Simulation summary

We ran HSE06 on r2SCAN geometries on the recoil ejection of HfF from the surface of rearranged form of amorphous HfO2 with F, then modified (added HF: 1.7 per nm²) (collective outward surface-normal kick of HfF, 4 Hf-F and 1 Hf-O substrate bonds, Hf 1.84 Å below the highest atom, 1.19 nm² cell, 0 K) (remark: not checked against measurements; a learned potential made the glass) and found that its ΔE for removal of neutral HfF to infinity (all atoms frozen) is 20.80 eV.
When a fluorine–magnesium defect pair (F_O–Mg_Al) in rhombohedral lanthanum aluminum oxide (R-3c, no. 167) (ground-state structure at each charge state q) is calculated with DFT (r2SCAN) (remark: rough, as the host's stress is far from linear; not checked against measurements), the defect relaxation volume for q = 0 is 6.6 Å³, the biaxial strain coefficient of the formation energy, (001) plane, tensile strain positive, charge state q = 0 is -139 meV/%, the strain sensitivity of the defect formation energy under [100] uniaxial tensile stress, signed minimum over orientations (q = 0) is -34 meV/% and the dE_f/dε for uniaxial stress ∥ [100] (ε > 0 in tension, q = 0, max. over orientations) is -26 meV/%.
We ran rev-vdW-DF2//r2SCAN+rVV10 on the ligand transfer F* + AlCl(CH3)2 → CH3* + AlFCl(CH3), which hands CH3 to a top Sc atom (originally bonded to 5 F; already with 2 CH3 in place of as many F) on ScF3(100) slab at its fivefold-coordinated site (lateral cell area of 1.62 nm²) (remark: not checked against measurements) and found that its adsorption energy of the unreacted molecule (negative = exothermic) is -2.04 eV.
When a calcium–vacancy defect pair (Ca_Ga–V_O) in monoclinic gallia (O site: 3-fold Ga coordination, mean distance 1.91 Å, Ga site: 6-fold O coordination, mean distance 2.00 Å, net moment 1 μB (q = 0) and 0 μB (q = -1), metastable geometry for q = -1) is calculated with hybrid DFT (HSE06) (remark: one charge is never the lowest (negative U); such energies were too low in their lab check), the vertical defect-to-conduction-band transition energy, initial charge -1 is 2.44 eV.
We ran hybrid DFT (HSE06) on a gold-for-aluminum substitution in α-aluminium oxide (charge 0, spin 1, about C3 symmetry, nucleus: O with 4 Al at 1.83 to 2.00 Å, 4.21 Å from the atom with the most spin, mean of 3 alike) and found that its Np↑ − Np↓ in the atom's PAW sphere is 0.007 electrons.
We ran LAK with a full core hole on r2SCAN geometries on an O atom (neighbours Ga at 1.81 Å (which has 4 O), In at 2.13 Å (5 O), In at 2.15 Å (7 O); 2.25 Å from the defect) at an O vacancy (charge +2; the missing O was bonded to 2 In and 2 Ga; nearest metals Ga at 2.2 Å, In at 2.6 Å, In at 2.7 Å, Ga at 2.7 Å and Ga at 3.4 Å) in a-In-Ga-O (cation ratio In:Ga = 2:1) (1 eV broadening applied, energy calibrant: measured ZnO peak) (remark: not checked against measurements; a learned potential made the glass) and found that its O K-edge XAS peak cross-section (1st of 3 peaks) is 1.01 Mb, its O K-edge absorption cross section at the 2nd of 3 peaks is 0.74 Mb and its absolute height of the 3rd of 3 oxygen K-edge absorption peaks is 0.57 Mb.
When the TaC(110)/wz-AlN(0001)/TaC(110) stack in short circuit (NaCl-type TaC strained onto a film of 8 cation planes, sharp-interface monodomain model, first plane at the tail of the polarization vector) is calculated with r2SCAN+rVV10 (remark: not checked against measurements; an electrode reconstructed), the Fermi-level density of states of cation layer 7 is 0.0042 per eV per cation and the Fermi-level density of states of cation layer 8 is 0.016 per eV per cation.
When an antimony–tellurium defect pair (Sb_Si–Te_Si) in silicon (charge 0, spin 1/2, about C3v symmetry, nucleus: Si with 4 Si at 2.35 to 2.36 Å, 5.72 Å from the atom with the most spin, mean of 6 alike) is calculated with r2SCAN on HSE06 geometries (remark: the cell is far too small for this state; the isotropic part lacks core polarization), the isotropic hyperfine interaction with the ²⁹Si nucleus is -20.6 MHz and the ²⁹Si dipolar hyperfine coupling T (A∥ = a_iso + 2T) is -0.35 MHz.
We ran PBEsol on rescaled r2SCAN geometries on the Ga_Si–O_Ni pair with O off-center in orthorhombic nickel monosilicide (Pnma, no. 62) (MnP prototype, 96-site cell, pair distance d = 4.47 Å vs 3.75 Å between their ideal sites, no host neighbors in common, O 3-fold coordinated by Si) (remark: not checked against measurements; may include binding to the vacancy beside O) and found that its binding energy of the complex (positive if association is favoured) is 0.024 eV.
When K migration by the vacancy mechanism in Nb (Im-3m) (on Nb's site, paired with a vacancy of Nb) is calculated with DFT (r2SCAN) (remark: not checked against measurements), the barrier to long-range 3D migration is 1.49 eV, the highest transition-state energy among the impurity hops, referenced to the ground-state impurity–vacancy complex is 1.49 eV and the solute–vacancy binding energy (positive = attractive) is 1.62 eV.
When an oxygen–vacancy defect pair (O_N–V_B) in c-boron nitride (charge -1, spin 1/2, about Cs symmetry, nucleus: N with 4 B at 1.56 to 1.59 Å, 2.44 Å from the atom with the most spin, mean of 2 alike) is calculated with DD-PBE0 on HSE06 geometries, the isotropic ¹⁴N hfcc is 7.45 MHz, the axial part b of the ¹⁴N hyperfine interaction (A∥ = a_iso + 2b) is 2.49 MHz, the quadrupolar coupling constant CQ for nitrogen-14 is 0.16 MHz and the spin density integrated over the atom's Voronoi cell is 0.039 electrons.
When perovskite BaTiO3 with 2 Na for Ba and 2 Nb for Ti in 8 formula units (one quasi-random cell, stress-free, space group Cm, pseudocubic axes a ≤ b ≤ c) is calculated with r2SCAN+rVV10 (remark: not checked against measurements), the a-axis length is 3.972 Å, the length of lattice vector b is 3.972 Å, the lattice constant c is 4.041 Å, the V_cell/Z is 63.76 Å³, the average inter-octahedral bond angle at the shared anions is 172.7 deg and the max. cell-angle deviation from 90° is 0.2 deg.
We ran DD-PBE0 on HSE06 geometries on a manganese–zinc defect pair (Mn_Ga–Zn_Ga) in gallium(III) nitride (charge +1, spin 1, about Cs symmetry, nucleus: Ga with 4 N at 1.92 to 2.03 Å, 3.2 Å from the atom with the most spin, mean of 2 alike) and found that its ⁶⁹Ga quadrupole coupling constant is 25.7 MHz and its spin density integrated over the atom's Voronoi cell is 0.008 electrons.
We ran ωB97M-V without VV10//ωB97X-D3(BJ) on gaseous Fe(cod) (name: (1,5-cyclooctadiene)iron) (remark: spin-contaminated) and found that its molecular dipole moment is 1.39 D.
When a tin–hydrogen defect pair (Sn_Zn–H_i) in zinc(II) oxide (total magnetization (μB): 0 for q = +3, 1 for q = +2, metastable minimum for q = +3) is calculated with hybrid DFT (HSE06) (remark: one charge is never the lowest (negative U); the pair isn't bound at some charges; one vibration describes it poorly; from an extrapolated curve; such values missed their lab check), the Huang–Rhys factor for lattice relaxation after the charge-state change +3 → +2, evaluated in charge state +2 is 17.
We ran PW6B95-D3(BJ)//ωB97X-D3(BJ) on the reactant complex of the gas-phase protolysis Al(CH3)2Cl + CH3C(O)OH → Al(CH3C(O)O)(CH3)2 + HCl (singlet) (remark: not checked against measurements) and found that its enthalpy relative to the separated reactants at 298 K is -119.5 kJ mol⁻¹.
When V_O defect in the interface region of HfSiO4 on Si(001) (2.7 Å into the amorphous HfSiO4 from interface 1, the upper (001) face of Si against HfSiO4, total charge 0, reaction: the O vacancy + H2 → 2 H on its cations) is calculated with HISS (remark: one path at one site in one model; an end point may not be fully relaxed; more than one step, with one saddle converged; not checked against measurements), the apparent reaction barrier measured from the isolated neutral site and gaseous H2 is 0.89 eV.
When H interstitial near the Si(111) interface with Si3N4 (d = 0.6 Å from interface 1 into a-Si3N4, bonding: 1 N (q = +1), 1 Si (q = -1)) is calculated with HISS (remark: one site in one model; its rebonding leaves an atom further out short of a bond; the same calculation in HSE06 missed its lab check), the effective correlation energy U (negative for negative-U behavior), charge state 0 is -0.94 eV.
We ran ωB97M-V//ωB97X-D3(BJ) on the reactant complex of the gas-phase abstraction W((CH3)3CN)2(N(CH3)2)2 + H → W((CH3)3CN)2(CH3NCH2)(N(CH3)2) + H2 (2S+1 = 2) (remark: not checked against measurements) and found that its enthalpy relative to the separated reactants at 298 K is -42.2 kJ mol⁻¹.
We ran harmonic transition-state theory on rev-vdW-DF2 on the reaction NiH(tmeda)Cl* + H* → Ni(tmeda)Cl* + H2* on Al-terminated NiAl(100) (tmeda: tetramethylethylenediamine) (remark: this method missed its lab check on barriers; the saddle has no imaginary mode on a rigid slab) and found that its 200 °C forward rate constant per site at unit coverages, log10(k/s⁻¹) is -3.8, its 300 °C forward rate constant per site at unit coverages, log10(k/s⁻¹) is -0.7, its 400 °C forward rate constant per site at unit coverages, log10(k/s⁻¹) is 1.4 and its log10 of the reverse reaction rate per site in s⁻¹ at unit coverages and 300 °C is 5.2.
When an In atom (with a share of the trapped electrons; neighbours O at 2.12, 2.17 and 2.19 Å; nearest metal In at 3.19 Å; 2.94 Å from the defect) at interstitial H (charge -1; as a hydroxyl; nearest metals In at 2.6 Å, In at 2.7 Å, In at 2.7 Å, In at 2.9 Å and In at 3.5 Å) in amorphous In2O3 (a-In2O3) is calculated with DFT (r2SCAN) (remark: such values missed their lab check, which had only other elements; a learned potential made the glass; it may ionize in a larger cell; metals trap two of the electrons, and in HSE06 such forms are almost never as stable as charge +1; includes a lasting rearrangement of the glass), the indium-115 quadrupolar coupling C_Q is 247 MHz and the η (EFG) is 0.23.
When a Ga atom (bonded to 4 O; 2.82 Å from the defect) at an O vacancy with one H 2.9 Å away (charge -1; as H on metal; the missing O was bonded to 3 Ga; the metals nearest to the vacant site are Ga at 1.5 Å, Ga at 1.6 Å, Ga at 2.1 Å, Ga at 3.1 Å and Ga at 3.5 Å) in a-Ga-Zn-O (cation ratio Ga:Zn = 5:1) is calculated with DFT (r2SCAN) (remark: not checked against measurements; a learned potential made the glass; metals trap two of the electrons; without the cell's charged background, about 0.2 eV higher per unit of positive charge; with the core hole its sign may differ), the initial-state ΔBE(Ga 1s) vs. the Ga mean in the defect-free film is 0.20 eV and the initial-state gallium 1s core-electron binding energy minus that of the same atom without the defect is -0.21 eV.
We ran r2SCAN ΔSCF on r2SCAN+rVV10 geometries on a C atom (bonded to 2 H and C, and to Ru of the surface) of intact adsorbed (2,4-dimethylpentadienyl)(ethylcyclopentadienyl)ruthenium on clean (110)-oriented RuAl surface (adsorption density 1.00 nm⁻²) (remark: its lab check passed, but had no case like this; partly dissociated, with a bond stretched by over 18%) and found that its EB(C 1s) (EF = 0, calibrated to one experimental line) is 283.88 eV.
When the aqueous oxidation of the Ge-Ge bond of Ge(GeH3)(SiH3)(OH)-GeH3 (a cluster model of SiGe) by H2O2 (3 further explicit waters, etchant at 1 mol/L, one-step oxidation) is calculated with ωB97M-V/C-PCM//B3LYP-D4 (remark: this method missed its lab check; the change with temperature is unreliable; a lower path may exist; ωB97M-V's barriers for Ge and SiGe are far above those from measured etch rates), the base-10 logarithm of the per-bond Eyring rate in s⁻¹ at 80 °C and an etchant concentration of 1 mol L⁻¹ is -11.3.
When Sn solute in orthorhombic iridium monosilicide (Pnma, no. 62) (element-rich limits at μi = μi(pure element) or where a vacancy formation energy reaches zero, other compounds neglected) is calculated with DFT (r2SCAN) (remark: not checked against measurements), the equilibrium interstitial diffusion activation energy Q in the Ir-rich limit, measured from its lowest-energy site is 5.27 eV and the equilibrium interstitial diffusion activation energy Q in the Si-rich limit, measured from its lowest-energy site is 4.43 eV.
We ran ωB97X-D3(BJ) on the transition state of the gas-phase ligand exchange HfI4 + SiH2Cl2 → HfHI3 + SiHCl2I (singlet path) and found that its length of the forming Si–I bond is 2.67 Å and its forming-bond Si-I Mayer BO is 0.73.
When the reaction CCHCH2CHCCHCHCO* → CHCHCCHCH2CHC* + CO* on Pt(111) is calculated with optB88-vdW//rev-vdW-DF2 (remark: the same calculation in rev-vdW-DF2 missed its lab check), the activation energy from the adsorbed reactant is 0.72 eV.
When gaseous RhI4 (name: rhodium tetraiodide) is calculated with G0W0@ωB97X-D3(BJ)//ωB97X-D3(BJ) (remark: not checked against measurements), the ionisation energy of occupied level 25, counted from the highest, degenerate levels grouped is 21.7 eV.
When an O atom (neighbours Ga at 1.89 Å (which has 4 O), Zn at 1.97 Å (3 O), Zn at 2.06 Å (4 O), Zn at 2.28 Å (5 O); 2.22 Å from the defect) at an O vacancy (charge +2; the missing O was bonded to 4 Zn; nearest metals Zn at 2.1 Å, Zn at 2.4 Å, Zn at 2.6 Å, Zn at 3.0 Å and Ga at 3.2 Å) in a-Ga-Zn-O (cation ratio Ga:Zn = 1:5) is calculated with LAK ΔSCF on r2SCAN geometries (remark: not checked against measurements; a learned potential made the glass; includes a lasting rearrangement of the glass; without the cell's charged background, about 0.2 eV higher per unit of positive charge), the EB(O 1s) − ⟨EB(O 1s, defect-free film)⟩ is 0.79 eV.
When an ordered monolayer of the thiol C8H18S (R-SH → RS* + ½ H2, R = octyl) on bare tetragonal W2N(001), of the β-Mo2N type (grafting density 5.46 molecules/nm², 1 per simulation cell) is calculated with rev-vdW-DF2 (remark: this kind of calculation missed its lab check; such tilts were far too large), the tail tilt angle θ from the surface normal is 22 deg.
When an arsenic dangling bond with three Ga neighbours plus an added F atom, near the interface of a HfO2 on GaAs(110) stack (interface 2: lower (110) face of GaAs abutting HfO2, 1.1 Å into GaAs) is calculated with DFT (r2SCAN) (remark: one site in one model; the site was built around H, so may be tight; a lower structure may be missing; the passivant doesn't stay bonded at the defect; the defect moves or rebonds away from this site; its depth differs with its charge; not checked against measurements), the energy change upon passivation, with atoms supplied by or released as F2 molecules and the Fermi energy at the center of the GaAs bandgap (negative when exothermic) is -4.48 eV and the energy of passivation by HF with release of 1/2 H2 (exothermic if negative), Fermi level at mid-gap of GaAs is -1.66 eV.
We ran HSE06 on r2SCAN geometries on an O atom (bonded to 1 In and 3 Ga at 2.03 to 2.15 Å) in amorphous indium gallium zinc oxide with an atomic ratio of In:Ga:Zn = 1:2:1 (no defects, quench #7) (remark: such values missed their lab check; a learned potential made the glass) and found that its ¹⁷O quadrupole coupling C_Q (eQV_zz/h) is 2.51 MHz.